According to DFT-HSE06, ScTa5Nb10C8 [Cm] (widely separated impurity pair) (remark: doubtful: it includes the strain energy of another functional's geometry) has a defect pairing energy (negative when pairing is favourable) of 0.081 eV.
According to vdW-DF, the (11-20) face of TaWN [P3m1] (thickness t = 7.6 Å) (remark: doubtful: it includes the strain energy of another functional's geometry) has a specific surface energy of 2.25 J m⁻².
According to DFT-r2SCAN, a neutral rhodium antisite on the vanadium site in V2Rh9Al [P4/mmm] (pure-element reservoirs, 48-atom supercell) has a formation energy of 1.96 eV.
According to DFT-HSE06, Sc5Sb4Bi [Immm] (remark: doubtful: it includes the strain energy of another functional's geometry) has a ΔE_f of -1.09 eV atom⁻¹.
At the DFT-HSE06 level, a (110) film of YNiCu (about 9 Å thick (on the ordered crystal's own axes), with Au for the outermost Cu) shows a work function φ of 3.49 eV.
According to PET-MAD-S 1.6 (machine-learned potential), Cd2Sn2BiSb3 [C2] has a ΔE_f of -0.06 eV atom⁻¹.
According to SevenNet-0 (machine-learned potential), neutral boron in an interstitial position in Pt5Sn [C2/m] (Pt-rich limit, 36-atom supercell) has a formation energy of -0.55 eV.
According to DFT (LDA), V2MoFe [Fm-3m] has a density of states within about 0.4 eV of the Fermi energy of 0.845 states/eV per atom.